Calculated properties

With r2SCAN, we obtain for an O atom (bonded to 2 In and 1 Zn at 2.03 to 2.07 Å) in low-density a-InGaZnO₄ model with ρ = 5.53 g·cm⁻³ (defect-free, melt-quenched sample 4) (remark: such values missed their lab check; a learned potential made the glass) an electric quadrupole coupling constant C_Q of the O-17 nucleus of 4.94 MHz and a quadrupolar asymmetry parameter η_Q of 0.30.